First-principles data

O7Rh2Th2 (Fd-3m, #227) by DFT-r2SCAN -> crystallographic density Dx 9.08 g/cm^3, energy above the convex hull of competing phases 175 meV per atom, cohesive energy of the solid 6.38 eV per atom
Cd7Cl2S8Zn2 (P-4m2, #115) by r²SCAN+rVV10 -> crystallographic density Dx 4.51 g/cm^3, energy above the convex hull of competing phases 32 meV per atom, cohesive energy of the solid 3.00 eV per atom
Cu4GeLi (F-43m, #216) by DFT-PBEsol -> crystallographic density Dx 7.15 g/cm^3, DOS at EF 0.50 per eV per atom
FeNNi7 (Pmma, #51) by DFT-r2SCAN -> crystallographic density Dx 8.54 g/cm^3, energy above the convex hull of competing phases 60 meV per atom, cohesive energy of the solid 4.67 eV per atom, DOS at EF 0.67 per eV per atom
B5CK (P4/nmm, #129) by DFT-r2SCAN -> crystallographic density Dx 2.50 g/cm^3, energy above the convex hull of competing phases -59 meV per atom, cohesive energy of the solid 5.83 eV per atom
B7F64FeSb8 (Cm, #8) by r²SCAN+rVV10 -> crystallographic density Dx 3.77 g/cm^3, energy above the convex hull of competing phases 50 meV per atom, cohesive energy of the solid 4.20 eV per atom
RuOsP4 (P2/m) by r²SCAN+rVV10 -> crystallographic density Dx 7.87 g/cm^3, energy above the convex hull of competing phases 0 meV per atom, cohesive energy of the solid 5.55 eV per atom
thortveitite-type Ge2In2O7 (C2/m, #12) by DFT-r2SCAN -> crystallographic density Dx 5.66 g/cm^3, energy above the convex hull of competing phases -5 meV per atom, cohesive energy of the solid 4.79 eV per atom
C2Cu2Ti3 (R-3m, #166) by DFT-r2SCAN -> crystallographic density Dx 5.75 g/cm^3, energy above the convex hull of competing phases 101 meV per atom, cohesive energy of the solid 5.84 eV per atom, DOS at EF 0.36 per eV per atom
hcp Fe (P6_3/mmc, #194) by DFT-r2SCAN -> crystallographic density Dx 7.62 g/cm^3, energy above the convex hull of competing phases 168 meV per atom, cohesive energy of the solid 4.50 eV per atom, DOS at EF 1.04 per eV per atom [measured: density 8.28 g/cm³ (ϵ (hcp), 300 K, high-pressure phase, extrapolated to zero pressure); Fe (bcc, Im-3m): cohesive energy 4.28 eV per atom (extrapolated to 0 K)]
CPtTa2 (P6_3/mmc, #194) by DFT-r2SCAN -> crystallographic density Dx 16.68 g/cm^3, energy above the convex hull of competing phases 80 meV per atom, cohesive energy of the solid 7.97 eV per atom, DOS at EF 0.67 per eV per atom
Sb3SrTh5 (I4/mmm, #139) by r²SCAN+rVV10 -> crystallographic density Dx 9.55 g/cm^3, energy above the convex hull of competing phases 47 meV per atom, cohesive energy of the solid 5.44 eV per atom
N4NaNb3 (P6_3/mmc, #194) by DFT-r2SCAN -> crystallographic density Dx 6.56 g/cm^3, cohesive energy of the solid 6.00 eV per atom, DOS at EF 0.241 per eV per atom
monoclinic As2Se3 by r²SCAN+D4 -> crystallographic density Dx 4.44 g/cm^3, energy above the convex hull of competing phases 27 meV per atom [measured: density 4.85 g/cm³ (monoclinic, single crystal, 293 K)]
La2O4SeSi (Pbcm, #57) by r²SCAN+rVV10 -> crystallographic density Dx 5.81 g/cm^3, energy above the convex hull of competing phases -31 meV per atom, cohesive energy of the solid 6.81 eV per atom [measured: density 5.813 g/cm³ (orthorhombic, single crystal, 111 K, calculated from X-ray cell)]
BaPdSe (I4/mmm, #139) by DFT-r2SCAN -> crystallographic density Dx 5.60 g/cm^3, cohesive energy of the solid 4.10 eV per atom
La3Tl (Pm-3n, #223) by DFT (LDA) -> crystallographic density Dx 8.47 g/cm^3, energy above the convex hull of competing phases 92 meV per atom, DOS at EF 1.92 per eV per atom
BaCdSiSe4 (Ama2) by r²SCAN+rVV10 -> crystallographic density Dx 4.83 g/cm^3, energy above the convex hull of competing phases -7 meV per atom, cohesive energy of the solid 3.92 eV per atom
Br4HgLi2 (Fd-3m, #227) by r²SCAN+rVV10 -> crystallographic density Dx 4.94 g/cm^3, energy above the convex hull of competing phases 21 meV per atom, cohesive energy of the solid 2.62 eV per atom
CTi2 (P6_3mc, #186), ISPIN = 1 by DFT-r2SCAN -> crystallographic density Dx 4.51 g/cm^3, cohesive energy of the solid 6.37 eV per atom, DOS at EF 0.876 per eV per atom
KNb2O5 (Pnma, #62) by DFT-r2SCAN -> crystallographic density Dx 4.24 g/cm^3, energy above the convex hull of competing phases 50 meV per atom, cohesive energy of the solid 6.22 eV per atom
LiO21RbSi10 (P2/c, #13) by r²SCAN+rVV10 -> crystallographic density Dx 2.71 g/cm^3, cohesive energy of the solid 6.30 eV per atom
KMo35P28Sb14 (P-6, #174) by r²SCAN+rVV10 -> crystallographic density Dx 6.86 g/cm^3, energy above the convex hull of competing phases 54 meV per atom, cohesive energy of the solid 4.97 eV per atom, DOS at EF 0.43 per eV per atom
NaCl-type NPa by DFT-r2SCAN -> crystallographic density Dx 13.46 g/cm^3, cohesive energy of the solid 7.37 eV per atom, DOS at EF 0.553 per eV per atom